First-principles data

According to PET-OMAD-S (machine-learned potential), trigonal SrMg2Bi2 (P-3m1, trigonal) has a direction-averaged lattice contribution to the thermal conductivity at 300 K of 3.579 W/mK, a 300 K lattice thermal conductivity (LTC) transverse to the c axis of 3.485 W/mK, a lattice thermal conductivity κL along c at 300 K of 3.766 W/mK and a lattice thermal conductivity (κxx + κyy + κzz)/3 at 300 K with one isotope per element of 3.596 W/mK.

At the PBEsol level, antifluorite lithium oxide shows a direction-averaged lattice contribution to the thermal conductivity at 300 K of 21.24 W/mK and a lattice thermal conductivity (κxx + κyy + κzz)/3 at 300 K with one isotope per element of 21.96 W/mK.